First-principles data

r2SCAN meta-GGA gives interstitial O at the coincidence interface of tetragonal MoSi2(110) with Si-terminated 3C-SiC(111) (one solute atom per 0.71 nm², matched at 4:9 surface cells, rotated by 0.1°, SiC strained by -2% and -2.3%) (remark: not checked against measurements; an idealized interface, with no sites tried inside the SiC; includes a transfer of charge that parted faces wouldn't have) a free-surface segregation energy from an interstitial site in bulk MoSi₂ (negative if bound), solute on the SiC fracture surface of -5.36 eV.
r2SCAN meta-GGA predicts that interstitial H at the coincidence interface of tetragonal MoSi2(110) with Ru(0001) (1 solute per 1.24 nm², 7:19 surface unit cell match, twist angle 4.2°, Ru strain 1.6% and 1.3%) (remark: not checked against measurements; an idealized interface, with no sites tried inside the Ru; the conductor would break within itself first) has a free-surface segregation energy from an interstitial site in bulk MoSi2 (negative if bound) (solute on the Ru fracture surface) of -1.90 eV.
r2SCAN meta-GGA gives interstitial O at the coincidence interface of tetragonal MoSi2(110) with bcc Ta(110) (1 solute per 1.06 nm², 3:7 surface unit cell match, twist angle 24.7°, Ta strain 1.4% and -3.1%) (remark: not checked against measurements; an idealized interface, with no sites tried inside the Ta; the conductor would break within itself first) a free-surface segregation energy from an interstitial site in bulk MoSi2 (negative if bound) (solute on the Ta fracture surface) of -6.40 eV.
r2SCAN meta-GGA predicts that interstitial N at the metastable form of the coincidence interface of tetragonal MoSi2(110) with O-terminated α-quartz SiO2(0001) (Γ = 1/1.59 atoms/nm², 9:7 interface supercell, twisted by 19°, SiO₂ lattice strained 4.4% and 4%) (remark: not checked against measurements; an idealized interface, with no sites tried inside the SiO2; the partner has distorted; the clean interface may be only metastable; may not be fully relaxed; the host has moments that may be an artifact; the conductor would break within itself first; the fracture surfaces are metastable; the bare oxygen-rich face may have a lower form) has a bulk-to-free-surface segregation energy of an interstitial solute, bulk MoSi₂ to MoSi₂ fracture surface (negative ⇒ segregation favoured) of -3.85 eV.